DFT results

Crystal  Space group  Case  Method  N(E) within ~0.2 eV of E$_{F}$ [states/eV per atom]
Cd2 Mg1 Se2 Te1  Immm  on the lattice of Pb2MgSe2Te  r2SCAN+rVV10  0.076